DFT results

tetragonal Ca2MnPd3As4 (P-4m2, No. 115); DFT-r2SCAN; lattice constant a: 4.243 angstrom; lattice constant c: 10.65 angstrom
monoclinic Ra2CdBi2 (C2/c, No. 15); DFT-r2SCAN; lattice constant a: 10.69 angstrom; length of lattice vector b: 15.04 angstrom; lattice constant c: 7.449 angstrom
monoclinic Hf2MoO6 (C2/m, No. 12); DFT-r2SCAN; lattice constant a: 15.45 angstrom; length of lattice vector b: 3.304 angstrom; lattice constant c: 4.058 angstrom; conventional unit cell angle β: 105.0 degrees
rhombohedral Mn2Fe4Ni (R-3m, No. 166); DFT-PBEsol; lattice constant a: 2.419 angstrom; lattice constant c: 41.71 angstrom; ρ: 9.238 g/cm³; average nearest-neighbour interatomic distance: 2.383 angstrom; separation of the closest pair of atoms: 2.374 angstrom